Q: What does r2SCAN+rVV10//rev-vdW-DF2 give for the reaction HMe-amd* → Me-amd* + H* on Ni-terminated δ-Ni2Si(100) (axes b < a < c) (HMe-amd: N,N'-dimethylacetamidine, Me-amd: N,N'-dimethylacetamidinate) (remark: not checked against measurements)?
A: The reaction energy with each species adsorbed separately is 0.05 eV.

Q: What does optB88-vdW//rev-vdW-DF2 give for the elementary step CHNH* + * → CNH* + H* on NbSi₂(10-12) with Si termination (remark: not checked against measurements)?
A: The reaction energy with each species adsorbed separately is -0.13 eV.

Q: What does optB88-vdW//rev-vdW-DF2 give for the elementary step CNH* + * → CN* + H* on Mo₅Si₃(110) with Si termination (remark: not checked against measurements)?
A: The reaction energy with each species adsorbed separately is -0.48 eV.

Task: estimate the rev-vdW-DF2 result for the elementary step BH₃* → BH₂* + H* on Cl-covered Rh(111) with 4.0 preadsorbed Cl atoms per nm² (1.01 nm² surface supercell) (remark: not checked against measurements).
Answer: reaction energy with each species adsorbed separately -0.02 eV

Task: estimate the RPBE//rev-vdW-DF2 result for the reaction Cu(cyclo[CH2CH2CHCHCH2CHCHCH])(hfac)* → Cu(hfac)* + cyclo[CH2CH2CHCHCH2CHCHCH]* on Al-terminated θ-CuAl2(001) (hfac: hexafluoroacetylacetonate) (remark: this method puts whole depositions too far uphill; a pose with a barely broken bond is lower).
Answer: reaction energy with each species adsorbed separately -0.66 eV

Task: estimate the RPBE//rev-vdW-DF2 result for the elementary step RuO₃* → RuO₂* + O* on N-covered Ru(0001) with 5.9 preadsorbed N atoms per nm² (1.02 nm² surface supercell) (remark: this method puts whole depositions too far uphill).
Answer: reaction energy with each species adsorbed separately -0.40 eV

Task: estimate the r2SCAN+rVV10//rev-vdW-DF2 result for the reaction Mo(N(CH3)2)3N* + H* → Mo(N(CH3)2)2N* + HN(CH3)2* on Mo/N-terminated β-Mo2N(001) (remark: this method puts whole depositions too far uphill).
Answer: reaction energy with each species adsorbed separately -0.14 eV

Task: estimate the HSE06-D3(BJ)//r2SCAN+rVV10 result for the reaction O-H* + Hf(NMe2)4 → O-Hf(NMe2)3* + HNMe2 (Hf(NMe2)4 = tetrakis(dimethylamido)hafnium) at a full inhibitor layer of 1,3-diisopropylimidazol-2-ylidene (bound by IiPr + H* → C9H17N2*; 0.7 per nm²) on amorphous SiO₂ with 4.1×10¹⁴ OH/cm² (1.45 nm² surface unit cell) (remark: not checked against measurements; one patch of a glass that a learned potential made; the slab has a lower form).
Answer: reaction energy to the adsorbed products, relative to the separated reactants -2.26 eV and ΔE, separated reactants → separated products -1.67 eV

Task: estimate the RPBE//rev-vdW-DF2 result for SiClF(ads) → SiF(ads) + Cl(ads) on Ti₅Si₃(0001) with mixed Si/Ti termination (remark: not checked against measurements; the program warned about an electronic state; its magnetic state may differ from rev-vdW-DF2's).
Answer: reaction energy with each species adsorbed separately -0.82 eV

Q: What does rev-vdW-DF2 give for cyclo[CCHCHCHCH]* → CHCHCHCCH* on Al-terminated RuAl(100) (remark: not checked against measurements)?
A: The reaction energy with each species adsorbed separately is 0.77 eV.

Q: What does optB88-vdW//rev-vdW-DF2 give for CH₃CH(C)NC(CH₃)NCH(CH)CH₃(ads) → CH₃CH(CH)NC(CH₃)N(ads) + CH₃CHC(ads) on Co(0001) (remark: not checked against measurements)?
A: The reaction energy with each species adsorbed separately is -0.50 eV.

Task: estimate the r2SCAN+rVV10//rev-vdW-DF2 result for the surface reaction C₆H₆(ads) → cyclo[CCHCHCHCHCH](ads) + H(ads) on W(110) (remark: not checked against measurements).
Answer: reaction energy with each species adsorbed separately -0.09 eV

Task: estimate the rev-vdW-DF2 result for the reaction NH3* + Br* → NH2* + HBr* on Mo(110) precovered with 6.2 Br per nm² (1.12 nm² cell) (remark: not checked against measurements).
Answer: reaction energy with each species adsorbed separately 1.62 eV

Task: estimate the optB88-vdW//rev-vdW-DF2 result for scission of CH₂CHCCH* into CHCHCCH* and H* on the (011) face of IrSi terminated by Si (axes b < a < c) (remark: not checked against measurements).
Answer: reaction energy with each species adsorbed separately 0.08 eV

Task: estimate the r2SCAN+rVV10//rev-vdW-DF2 result for the reaction CuCl* + Al* → AlCl* + Cu* on Cu(111) (remark: this method puts whole depositions too far uphill).
Answer: reaction energy with each species adsorbed separately -0.77 eV

Q: What does RPBE//rev-vdW-DF2 give for CH₃NH(ads) → CH₂NH(ads) + H(ads) on IrAl(110) with mixed Al/Ir termination (remark: not checked against measurements)?
A: The reaction energy with each species adsorbed separately is -0.08 eV.

Task: estimate the r2SCAN+rVV10 result for the reaction CH3* + H* → CH4(g) (recombinative desorption) at two neighbouring rebonded atoms at a step's foot (Si-CH3 and Ge-H) on stepped silicon (001)-(2×1) surface, rebonded SB edge structure, all other surface sites capped by Cl (surface cell area 4.73 nm²) (remark: not checked against measurements).
Answer: reaction energy ΔE_r to the isolated products 1.87 eV, surface reaction energy excluding product desorption 1.75 eV and energy required to desorb the gaseous product 0.12 eV

Q: What does r2SCAN+rVV10 give for the reaction Zn (adatom) + Al (top layer) → Zn (top layer) + Al (adatom) (an adatom's exchange into the top layer) on clean AlN(11-20) (1.07 nm² cell) (remark: not checked against measurements)?
A: The E_rxn is 2.49 eV and the reaction energy to the product at the most stable site found is 1.93 eV.

Q: What does r2SCAN+rVV10//rev-vdW-DF2 give for the decomposition of adsorbed SiH₃N(C(CH₃)(NCH₃))(CH₃) to adsorbed SiH₂N(C(CH₃)(NCH₃))(CH₃) and adsorbed H over the Co/Si-terminated (100) surface of CoSi (remark: not checked against measurements; the slab's lower magnetic state isn't used)?
A: The reaction energy with each species adsorbed separately is -0.13 eV.

Task: estimate the optB88-vdW//r2SCAN+rVV10 result for the reaction N-H* + MoO2Cl2 → N-MoO2Cl* + HCl at a full inhibitor layer of butyltrihydroxysilane (bound by Si(nBu)(OH)3 + NH2* → SiC4H11O3* + NH3; 3.4 per nm²) on amorphous Si₃N₄ surface with 4.3 NH₂ nm⁻² and 4.3 NH nm⁻² (1.16 nm² surface unit cell) (remark: not checked against measurements; its edge-sharing tetrahedra may be unusually reactive; one patch of a glass that a learned potential made; other bonds change too; the slab has a lower form).
Answer: reaction energy to the adsorbed products, relative to the separated reactants 0.69 eV

Q: What does rev-vdW-DF2 give for the CHNH* → CH* + NH* step on ruthenium/silicon-terminated CsCl-type RuSi(110) (remark: not checked against measurements)?
A: The reaction energy with each species adsorbed separately is -0.11 eV.

Task: estimate the r2SCAN+rVV10//rev-vdW-DF2 result for the reaction Ni(tmeda)Cl* → NiCl* + tmeda* on Si-terminated NiSi2(111) (tmeda: tetramethylethylenediamine) (remark: this method puts whole depositions too far uphill).
Answer: reaction energy with each species adsorbed separately -0.19 eV

Q: What does rev-vdW-DF2 on r2SCAN+rVV10 geometries give for the reaction Si-N + NH3 → Si-NH2 + H-N of one molecule with one Si-N bond in a-Hf₂Si₂O₅N₂ (a single 1.7 Å bond taken as typical, Si under attack has 2 Si–O and 2 Si–N bonds, leaving N bridges 3 Si with angles of 122° and 123° to the attacked bond) (remark: the same calculation in r2SCAN+rVV10 missed its lab check on reaction energies; a learned potential made the glass; other bonds change too; the search is unsure in glasses with a metal; the attacked bond doesn't fully break)?
A: The ΔE_r with respect to the isolated gas molecule and the empty glass host (exothermic if < 0) is 0.80 eV.

Q: What does r2SCAN+rVV10 give for the reaction Si(nPr)(OMe)3 → Si(nPr)(OMe)2* + OMe* (Si(nPr)(OMe)3 = trimethoxy(propyl)silane) on bare TiN(100) surface (1.16 nm² surface unit cell) (remark: not checked against measurements)?
A: The reaction energy to the adsorbed products, relative to the separated reactants is -1.97 eV.